Simulation summary

| formula | functional | result |
|---|---|---|
| O on Mo(110) exposed to 10 L O₂ at 300 K | the mean of r²SCAN and BEEF-vdW | differential E_ads(O) at final coverage -3.62 eV; average E_ads of O -3.93 eV |
| oxygen on Al(111) at +2% strain | the mean of r²SCAN and BEEF-vdW | energy of adsorption of oxygen at 1/4 ML surface coverage -4.50 eV; adsorption energy E_ads of the O added between 1/4 and 1/2 ML -4.96 eV; differential Ead of O (θ from 1/2 to 1 ML) -5.21 eV; work function shift at 1/4 ML coverage -0.12 eV; out-of-plane O vibration frequency at 1/4 monolayer 372 cm^-1; ΔE for exchanging the top two layers in the presence of oxygen 0.00 eV atom⁻¹ |
| O hopping along NH(for O)-Si⁴⁺-CH2(for O) in amorphous SiO2, model A (around 116: Si-O-Si 154° and 141°) | r²SCAN (VASP, relaxed, arrangements: 3) | total-energy change for the migration step -1.82 eV; hopping barrier 2.62 eV |
| (112̄4) Ru GB with C solute in interstitial void 2 | PET-MAD (a learned potential) | segregation energy per defect -0.928 eV; GB expansion eGB 0.500 angstrom |
| Pb hop at a rough Si(001)–SiO₂ boundary (path Si²⁺-O-Si⁴⁺, across 15, θ(Si-O-Si) = 142°) | HSE06 | total-energy change for the migration step 0.521 eV; hopping barrier 0.521 eV |
| O on Zr(0001) exposed to 30 L O₂ at 300 K | r²SCAN (VASP) | differential E_ads(O) at final coverage -6.12 eV; average E_ads of O -6.20 eV |
| gallium dopant replacing germanium at site 3 of atomic plane 4 (coordinated by 1 Ge and 3 Si) at the interface between Si₀.₅Ge₀.₅ and amorphous Ti₀.₅₀(Si,Ge)0.50, sample 2 | PET-MAD (a learned potential, unrelaxed) | segregation energy ΔE_seg vs. bulk -0.00879 eV |
| P moving from one O to the next past their shared Si⁴⁺ in model A of non-crystalline SiO₂ (around site 27, with Si-O-Si angles of 126° and 129°) | HSE06 | formation energy with respect to the atom in crystalline silicon 3.04 eV; total-energy change for the migration step -0.613 eV; hopping barrier 3.72 eV |
| co-doped Σ19(116) Mo grain boundary (S in interstice 1, O in interstice 2, O substituting for Mo at the compact site) | PET-MAD (a learned potential) | segregation energy per defect -2.29 eV; GB expansion eGB 1.11 angstrom |
| tin incorporated in the film on the silicon site surrounded by 6 titanium and 2 silicon atoms (site 5) in sample 8 of silicon contacted with amorphous Ti₀.₅₀Si₀.₅₀ | r²SCAN (VASP, relaxed, spin orbit: False) | segregation energy ΔE_seg vs. bulk 0.457 eV; electron SBH shift -0.065 eV; volume change on adding the dopant 4.87 Å^3 |
| Co Σ5(210) GB with interstitial B (site 1) in a 9× supercell | PET-OMATPES (a learned potential) | segregation energy per defect -2.42 eV; boundary energy γ 1.18 J m⁻²; GB expansion eGB 0.300 angstrom |
| S migration along the Ge(Si¹⁺ site)–Po(O site)–Ge(Si⁴⁺ site) path at the Si(111)/SiO₂ interface (model C, across 30, Si–O–Si angle 144°) | r²SCAN (VASP, relaxed) | total-energy change for the migration step 0.398 eV; hopping barrier 1.12 eV |